Simulation summary

* Ti₂Mo₂S₅Se₃ (space group P3m1, No. 156), neutral V_Se (site 1 of 3), 36-atom supercell, elemental reference states: MACE-MPA-0 (machine-learned potential) (remark: doubtful: it includes the strain energy of another functional's geometry) formation energy 2.23 eV
* V₇Ru (space group Im-3m, No. 229), neutral v_V (next to 2 Ru and 6 V), Ru-rich case, periodic cell with 32 atoms: HSE06 (remark: doubtful: it includes the strain energy of another functional's geometry) formation energy 2.72 eV
* CdHgZn₂Te₄ (space group Pmm2, No. 25), neutral Zn_Cd, 32-atom supercell, elemental reference states: LDA (remark: doubtful: it includes the strain energy of another functional's geometry) formation energy 0.14 eV
* Sn₅Ge₂Si₅ (space group P1, No. 1), neutral V_Ge (next to 2 Si and 2 Sn), 24-atom supercell, elemental reference states: r2SCAN (remark: doubtful) formation energy 2.17 eV
* HfZrTi4N6 (space group P3m1), neutral N vacancy (site 5 of 6), 48-atom cell, from the pure elements: r2SCAN+SOC (remark: doubtful: it includes the strain energy of another functional's geometry) formation energy 3.01 eV
* Hf2ZrTiS8 (space group P3m1), neutral S vacancy (site 5 of 8), 36-atom cell, from the pure elements: r2SCAN+D3(BJ)-ATM formation energy 4.43 eV
* AuO (space group C2/c, No. 15), neutral V_O, O-rich case, periodic cell with 32 atoms: HSE06 (remark: doubtful: it includes the strain energy of another functional's geometry) formation energy 1.50 eV
* Hg₂SSe (space group P3m1, No. 156), neutral V_Hg (next to 3 S and 1 Se), 36-atom supercell, elemental reference states: PET-OMat-S (machine-learned potential) formation energy 1.81 eV
* Mg₂Cd₃S₃Te₂ (space group Cm, No. 8), neutral Hᵢ, 30-atom supercell, elemental reference states: r2SCAN formation energy 1.17 eV
* BaAgIn₆ (space group P4/mmm, No. 123), neutral Ba_In (next to 2 Ag and 3 In), 32-atom supercell, elemental reference states: r2SCAN+SOC formation energy 0.84 eV
* Ge₂Bi₂S₂Te₃ (space group R3m, No. 160), neutral V_Te (next to 3 Ge), 36-atom supercell, elemental reference states: vdW-DF2 (remark: doubtful: it includes the strain energy of another functional's geometry) formation energy 1.37 eV
* In6Al2P5As3 (space group P1), neutral As vacancy (next to 1 Al and 3 In), 32-atom cell, from the pure elements: r2SCAN formation energy 3.22 eV
* Ba₈Bi₅Se (space group I-4, No. 82), neutral Heᵢ, 28-atom supercell, elemental reference states: HSE06 (remark: doubtful: it includes the strain energy of another functional's geometry) formation energy 0.54 eV
* CaMg₆Y (space group P4/mmm, No. 123), neutral Y_Mg (site 2 of 2), 32-atom supercell, elemental reference states: PBEsol formation energy 0.29 eV
* ScPd₂In₂ (space group P-3m1, No. 164), neutral V_In, 30-atom supercell, elemental reference states: PBEsol formation energy 2.35 eV
* Hf2TiRh2NiAl3 (space group Amm2), neutral Rh vacancy, 27-atom cell, from the pure elements: r2SCAN+SOC (remark: doubtful: it includes the strain energy of another functional's geometry) formation energy 3.25 eV
* MgYScAl (space group F-43m, No. 216), neutral Y_Al, 32-atom supercell, elemental reference states: MACE-MPA-0 (machine-learned potential) formation energy 2.22 eV
* YbMnSb₂ (space group P4/nmm, No. 129), neutral V_Mn, 32-atom supercell, elemental reference states: MACE-MPA-0 (machine-learned potential) formation energy -0.28 eV
* In₅GaP₄Sb₂ (space group Cm, No. 8), neutral V_In (site 1 of 5), 36-atom supercell, elemental reference states: LDA (remark: doubtful: it includes the strain energy of another functional's geometry) formation energy 2.20 eV
* TaW₃S₇Se (space group Pm, No. 6), neutral V_W (next to 4 S and 2 Se), 24-atom supercell, elemental reference states: r2SCAN+SOC (remark: doubtful: it includes the strain energy of another functional's geometry) formation energy 5.37 eV
* Ir7In (space group Fm-3m), neutral B interstitial, 32-atom cell, Ir-rich: LAK (remark: doubtful: it includes the strain energy of another functional's geometry) formation energy 1.29 eV
* YTiNO₂ (space group I2₁2₁2₁, No. 24), neutral Oᵢ, 40-atom supercell, elemental reference states: LDA (remark: doubtful: it includes the strain energy of another functional's geometry) formation energy 0.12 eV
* V₅Pd₇ (space group C2/m, No. 12), neutral Bᵢ, V-rich case, periodic cell with 36 atoms: PBEsol formation energy 0.28 eV
* Hf₂S₃Se (space group Pm, No. 6), neutral Seᵢ, 24-atom supercell, elemental reference states: r2SCAN+D3(BJ)-ATM formation energy 2.05 eV
* Rh2Pd (space group P-3m1), neutral Pd vacancy, 27-atom cell, Pd-rich: HSE06 (remark: doubtful: it includes the strain energy of another functional's geometry) formation energy 1.43 eV
* MgZr₂Mo (space group P4/mmm, No. 123), neutral V_Mg, 32-atom supercell, elemental reference states: HSE06 (remark: doubtful: it includes the strain energy of another functional's geometry) formation energy 1.68 eV
* SrCuBiS3 (space group Cmcm), neutral Bi vacancy, 36-atom cell, from the pure elements: PBEsol (remark: doubtful) formation energy 2.87 eV
* YPdSn (space group P31m, No. 157), neutral Pd_Y, 27-atom supercell, elemental reference states: HSE06 (remark: doubtful: it includes the strain energy of another functional's geometry) formation energy 2.55 eV
* In₄NP₃ (space group Pmm2, No. 25), neutral N_P (site 2 of 2), 32-atom supercell, elemental reference states: HSE06 formation energy 1.67 eV
* Sc3PtGa5 (space group P-62m), neutral Pt-on-Sc antisite, 27-atom cell, from the pure elements: PET-OMat-S (machine-learned potential) formation energy 1.68 eV
* ScMnF₅ (space group C2/c, No. 15), neutral V_F (site 1 of 3), 28-atom supercell, elemental reference states: HSE06 (remark: doubtful: it includes the strain energy of another functional's geometry) formation energy 6.49 eV
* Ti₂Se₃ (space group P2₁/m, No. 11), neutral V_Ti (site 2 of 2), Se-rich case, periodic cell with 30 atoms: mBEEF (remark: doubtful: it includes the strain energy of another functional's geometry) formation energy -0.87 eV